Simulation summary

Compound	Symmetry	Functional	Remark	Magnetic moment [μB per atom]
HgW<sub>2</sub>Te<sub>4</sub>	R-3m	HSE06+D3	-	0.00
NaTi<sub>4</sub>Ta<sub>5</sub>C<sub>8</sub>Sb<sub>2</sub>	R-3m	r²SCAN	-	0.00
Li<sub>3</sub>TlGa<sub>2</sub>O<sub>6</sub>	P-31m	r2SCAN+rVV10	-	0.00
Ca9Y2O12	Cmcm	HSE	-	0.00
Ca2GdO3	P-3m1	r²SCAN	-	0.00
monoclinic GaAlO<sub>3</sub>	-	r²SCAN	-	0.00
Ti<sub>3</sub>PdPt<sub>3</sub>AlGe<sub>4</sub>	R3m	r²SCAN	-	0.00
LiMg<sub>4</sub>RhF<sub>12</sub>	P2<sub>1</sub>2<sub>1</sub>2	r²SCAN	-	0.00
NaTiSe<sub>4</sub>	P2<sub>1</sub>/c	r²SCAN	-	0.00
Sb<sub>3</sub>TeBr<sub>7</sub>	P3m1	vdW-DF3-opt2	-	0.00
Cu7InAl6O14	R-3	r²SCAN	-	0.00
Co2Be3Si	P4mm	r²SCAN	the magnetic order is undecided	0.10
Sc<sub>2</sub>Mg<sub>7</sub>Sn	P4/mmm	BEEF-vdW	-	0.00
ScAl	R-3m	r²SCAN	the magnetic order is undecided	0.14
tetragonal perovskite barium metatitanate	-	HSE	-	0.00
LiZn2BO4	I-42m	r²SCAN	-	0.00
La<sub>8</sub>Ga<sub>16</sub>O<sub>35</sub>Te	Cm	r2SCANh	-	0.00
orthorhombic zinc tin nitride	Pna2<sub>1</sub>	r²SCAN	-	0.00
Ir<sub>4</sub>Ga<sub>3</sub>Al	Im-3m	r²SCAN	-	0.00
Ru<sub>5</sub>H	C2/m	r²SCAN	-	0.00
Pb<sub>3</sub>MgSe<sub>4</sub>	R-3m	r2SCAN+rVV10	-	0.00
SrSnNb4O12	P-1	r²SCAN	-	0.00
CaMo6O12	I4/m	HSE	-	0.00
In2Ti5N3	R-3m	r²SCAN	-	0.00
CaY2Be2Si2O10	P21/c	r²SCAN	-	0.00
LiCa2IBr2ClF	P1	r2SCAN+rVV10	-	0.00
barium metaniobate	C2/m	r²SCAN	-	0.00
columbium carbide	P6<sub>3</sub>/mmc	r²SCAN	-	0.00
La<sub>4</sub>PtGa<sub>3</sub>	Pmm2	r2SCAN+rVV10	-	0.00
CoHPO3	R-3	r2SCAN+U+rVV10	the magnetic order is undecided	0.00
Zr<sub>16</sub>Co<sub>2</sub>As<sub>17</sub>	P-3m1	r²SCAN	the magnetic order is undecided	0.00
NaVN<sub>2</sub>	R32	r²SCAN	-	0.00